Q: What does binary-encounter-Bethe (BEB) theory on Hartree-Fock orbitals with an ωB97M-V threshold give for gaseous SiH3(NiPr2) (name: (diisopropylamino)silane (DIPAS)) (remark: this method missed its lab check)?
A: The total electron ionization (EI) cross-section maximum is 21.9 Å².

Task: estimate the binary-encounter-Bethe (BEB) theory on G0W0 levels//ωB97X-D3(BJ) result for gaseous MoH3 (name: molybdenum trihydride) (remark: not checked against measurements).
Answer: total electron ionization (EI) cross-section maximum 7.77 Å² and electron energy at the ionization cross section maximum 62 eV

Task: estimate the binary-encounter-Bethe (BEB) theory on Hartree-Fock orbitals with an ωB97M-V threshold result for gaseous SbMe2(NEtMe) (name: (ethylmethylamido)dimethylantimony) (remark: this method missed its lab check).
Answer: total electron ionization (EI) cross-section maximum 21.1 Å²

Task: estimate the binary-encounter-Bethe (BEB) theory on Hartree-Fock orbitals with an ωB97M-V threshold result for gaseous Se(SiMe3)Cl (name: chloro(trimethylsilyl)selenium) (remark: this method missed its lab check).
Answer: total electron ionization (EI) cross-section maximum 18.9 Å²